formula	system	functional	remark	total ionisation cross section σ<sub>ion</sub> for 8 eV electrons [Å²]	total ionisation cross section σ<sub>ion</sub> for 10 eV electrons [Å²]	total ionisation cross section σ<sub>ion</sub> for 12 eV electrons [Å²]	total ionisation cross section σ<sub>ion</sub> for 15 eV electrons [Å²]	total ionisation cross section σ<sub>ion</sub> for 20 eV electrons [Å²]	total ionisation cross section σ<sub>ion</sub> for 30 eV electrons [Å²]
gaseous RuBr(CO)4	name: bromotetracarbonylruthenium	binary-encounter-Bethe (BEB) theory on Hartree-Fock orbitals with an ωB97M-V threshold	not checked against measurements; Hartree-Fock's electronic state may differ from DFT's	0.0168	0.233	1.08	2.83	5.66	11.2
gaseous AlH(OH2)	name: aquahydridoaluminium	binary-encounter-Bethe (BEB) theory on Hartree-Fock orbitals with an ωB97M-V threshold	not checked against measurements; a structure keeps a stray imaginary mode	0.526	1.64	2.51	3.78	5.22	6.75
gaseous W(NtBu)(NMe2)	name: (tert-butylimido)(dimethylamido)tungsten	binary-encounter-Bethe (BEB) theory on Hartree-Fock orbitals with an ωB97M-V threshold	not checked against measurements; its ionization threshold is unsure; Hartree-Fock's electronic state may differ from DFT's; a ground state's spin is unsure	0.137	0.628	1.74	4.07	9.50	17.4
gaseous Cr(PF3)2	name: bis(trifluorophosphine)chromium	binary-encounter-Bethe (BEB) theory on Hartree-Fock orbitals with an ωB97M-V threshold	not checked against measurements; Hartree-Fock's electronic state may differ from DFT's	0.223	0.577	0.950	1.65	3.10	7.00
gaseous Si(NSi2H6)	name: (disilylamido)silicon	binary-encounter-Bethe (BEB) theory on Hartree-Fock orbitals with an ωB97M-V threshold	not checked against measurements	0.441	0.987	1.61	3.25	6.52	10.8
gaseous Mo(PH3)	name: (phosphine)molybdenum	binary-encounter-Bethe (BEB) theory on Hartree-Fock orbitals with an ωB97M-V threshold	not checked against measurements; Hartree-Fock's electronic state may differ from DFT's; a species has a lower, rearranged form	1.25	2.30	3.47	5.07	7.48	10.1
gaseous SiH(NHtBu)2	name: bis(tert-butylamido)hydridosilicon	binary-encounter-Bethe (BEB) theory on Hartree-Fock orbitals with an ωB97M-V threshold	not checked against measurements	0.311	0.711	1.41	3.57	9.76	19.2
gaseous SiH2(NH2)	name: amidodihydridosilicon	binary-encounter-Bethe (BEB) theory on Hartree-Fock orbitals with an ωB97M-V threshold	not checked against measurements	0.0873	0.440	0.774	1.57	3.07	5.18
gaseous GaMe(PH3)	name: methyl(phosphine)gallium	binary-encounter-Bethe (BEB) theory on Hartree-Fock orbitals with an ωB97M-V threshold	not checked against measurements	0.199	0.879	1.65	2.97	5.80	9.17
gaseous Ge(allyl)2	name: bis(allyl)germanium	binary-encounter-Bethe (BEB) theory on Hartree-Fock orbitals with an ωB97M-V threshold	not checked against measurements	0.0260	0.790	2.05	4.10	7.99	13.7
gaseous ScBr	name: scandium monobromide	binary-encounter-Bethe (BEB) theory on Hartree-Fock orbitals with an ωB97M-V threshold	not checked against measurements; Hartree-Fock's electronic state may differ from DFT's; a ground state's spin is unsure	0.600	1.28	2.35	4.22	6.35	8.33
gaseous Nb(O)Me	name: methyloxoniobium	binary-encounter-Bethe (BEB) theory on Hartree-Fock orbitals with an ωB97M-V threshold	not checked against measurements; Hartree-Fock's electronic state may differ from DFT's	0.116	0.466	1.00	2.09	4.29	7.01